compound & space group & method & result & experiment \\
\hline
TiO2-II & Pbcn & RPA@r²SCAN & formation energy -3.20 eV per atom & TiO2 (phase not stated): formation enthalpy = -939.7 kJ/mol (298.15 K) \\
scheelite LuNbO$_{4}$ & #88 & BLYP & computed band gap 3.77 eV & - \\